{"compound": "the gas-phase protolysis SiCl(CH3)3 + HI → SiClI(CH3)2 + CH4", "method": "transition-state theory with Eckart tunneling on ωB97M-V//ωB97X-D3(BJ)", "remark": "this method missed its lab check on rates", "log10 of the high-pressure-limit rate constant (cm³ molecule⁻¹ s⁻¹) at 100 °C": -34.4, "log10 of the high-pressure-limit rate constant (cm³ molecule⁻¹ s⁻¹) at 200 °C": -30.0, "log10 of the high-pressure-limit rate constant (cm³ molecule⁻¹ s⁻¹) at 300 °C": -27.1, "log10 of the high-pressure-limit rate constant (cm³ molecule⁻¹ s⁻¹) at 400 °C": -25.0}
{"compound": "the gas-phase protolysis Ti(NH2)Br3 + NH3 → Ti(NH2)2Br2 + HBr", "method": "transition-state theory with Eckart tunneling on PW6B95-D3(BJ)//ωB97X-D3(BJ)", "remark": "the same calculation in ωB97M-V missed its lab check on rates", "log10 of the high-pressure-limit rate constant (cm³ molecule⁻¹ s⁻¹) at 100 °C": -22.8, "log10 of the high-pressure-limit rate constant (cm³ molecule⁻¹ s⁻¹) at 200 °C": -20.9, "log10 of the high-pressure-limit rate constant (cm³ molecule⁻¹ s⁻¹) at 300 °C": -19.7, "log10 of the high-pressure-limit rate constant (cm³ molecule⁻¹ s⁻¹) at 400 °C": -18.8}
{"compound": "gas-phase abstraction from YCl3 by SiCl3 to form YCl2 and SiCl4", "method": "transition-state theory with Eckart tunneling on CCSD(T)//ωB97X-D3(BJ)", "remark": "not checked against measurements; in ωB97M-V at 300 °C it's limited by the products' separation, so only an upper bound; overstated, as the saddle lies below the reactants; its basis overbinds saddles with such heavy atoms, so the barrier is probably too low", "log10 of the high-pressure-limit rate constant (cm³ molecule⁻¹ s⁻¹) at 100 °C": -18.7, "log10 of the high-pressure-limit rate constant (cm³ molecule⁻¹ s⁻¹) at 200 °C": -16.9, "log10 of the high-pressure-limit rate constant (cm³ molecule⁻¹ s⁻¹) at 300 °C": -15.7, "log10 of the high-pressure-limit rate constant (cm³ molecule⁻¹ s⁻¹) at 400 °C": -14.8}
{"compound": "gas-phase ligand-exchange reaction HfCl4 + GeH4 → HfHCl3 + GeH3Cl", "method": "transition-state theory with Eckart tunneling on PBE0-D3(BJ)//ωB97X-D3(BJ)", "remark": "not checked against measurements", "log10 of the high-pressure-limit rate constant (cm³ molecule⁻¹ s⁻¹) at 100 °C": -32.4, "log10 of the high-pressure-limit rate constant (cm³ molecule⁻¹ s⁻¹) at 200 °C": -28.3, "log10 of the high-pressure-limit rate constant (cm³ molecule⁻¹ s⁻¹) at 300 °C": -25.6, "log10 of the high-pressure-limit rate constant (cm³ molecule⁻¹ s⁻¹) at 400 °C": -23.6}
{"compound": "gas-phase ligand-exchange reaction MoH(O)2Cl + SiH4 → MoH2(O)2 + SiH3Cl", "method": "transition-state theory with Eckart tunneling on r²SCAN-D4//ωB97X-D3(BJ)", "remark": "not checked against measurements", "log10 of the high-pressure-limit rate constant (cm³ molecule⁻¹ s⁻¹) at 100 °C": -25.0, "log10 of the high-pressure-limit rate constant (cm³ molecule⁻¹ s⁻¹) at 200 °C": -22.5, "log10 of the high-pressure-limit rate constant (cm³ molecule⁻¹ s⁻¹) at 300 °C": -20.9, "log10 of the high-pressure-limit rate constant (cm³ molecule⁻¹ s⁻¹) at 400 °C": -19.7}
{"compound": "gas-phase addition W((CH3)3CN)2(N(CH3)2)2 + HCl → W((CH3)3CNH)((CH3)3CN)(N(CH3)2)2Cl", "method": "transition-state theory with Eckart tunneling on PBE0-D3(BJ)//ωB97X-D3(BJ)", "remark": "not checked against measurements; overstated, as the saddle lies below the reactants; may be far slower at low pressure", "log10 of the high-pressure-limit rate constant (cm³ molecule⁻¹ s⁻¹) at 100 °C": -9.4, "log10 of the high-pressure-limit rate constant (cm³ molecule⁻¹ s⁻¹) at 200 °C": -9.7, "log10 of the high-pressure-limit rate constant (cm³ molecule⁻¹ s⁻¹) at 300 °C": -10.2, "log10 of the high-pressure-limit rate constant (cm³ molecule⁻¹ s⁻¹) at 400 °C": -10.6}
{"compound": "gas-phase oxidative addition of N2H4 to Rh(CH2CHCH2)(CO) to form Rh(CH2CHCH2)(NH2)2(CO)", "method": "transition-state theory with Eckart tunneling on r²SCAN-D4//ωB97X-D3(BJ)", "remark": "the same calculation in ωB97M-V missed its lab check on rates; spin-contaminated; may be far slower at low pressure", "log10 of the high-pressure-limit rate constant (cm³ molecule⁻¹ s⁻¹) at 100 °C": -16.7, "log10 of the high-pressure-limit rate constant (cm³ molecule⁻¹ s⁻¹) at 200 °C": -16.3, "log10 of the high-pressure-limit rate constant (cm³ molecule⁻¹ s⁻¹) at 300 °C": -15.9, "log10 of the high-pressure-limit rate constant (cm³ molecule⁻¹ s⁻¹) at 400 °C": -15.6}
{"compound": "protolytic ligand exchange Sc(N(CH3)2)3 + N2H4 → Sc(N(CH3)2)2(NH2NH) + HN(CH3)2 in the gas phase", "method": "transition-state theory with Eckart tunneling on PBE0-D3(BJ)//ωB97X-D3(BJ)", "remark": "the same calculation in ωB97M-V missed its lab check on rates; in ωB97M-V at 300 °C it's limited by collisions, so only an upper bound; overstated, as the saddle lies below the reactants", "log10 of the high-pressure-limit rate constant (cm³ molecule⁻¹ s⁻¹) at 100 °C": -9.4, "log10 of the high-pressure-limit rate constant (cm³ molecule⁻¹ s⁻¹) at 200 °C": -9.3, "log10 of the high-pressure-limit rate constant (cm³ molecule⁻¹ s⁻¹) at 300 °C": -9.3, "log10 of the high-pressure-limit rate constant (cm³ molecule⁻¹ s⁻¹) at 400 °C": -9.3}